{"compound": "beta-Ga2O3", "space_group": "C2/m", "system": "S–Li complex (S_O–Li_i), charge +1, on the O site with 3 Ga at 1.84 to 1.94 Å, atom: Li with 4 O at 1.77 to 2.18 Å and 3 Ga at 2.29 to 2.61 Å, part of the defect", "method": "r2SCAN ΔSCF", "remark": "such values missed their lab check, which had only other elements", "Li 1s binding energy minus that of lithium substituting for gallium in charge state -2 [eV]": 2.17, "Li 1s BE shift due to initial-state effects, relative to the Li-on-Ga defect at q = -2 [eV]": 2.65, "final-state component of the Li 1s CLS (vs. Li_Ga with q = -2) [eV]": -0.48}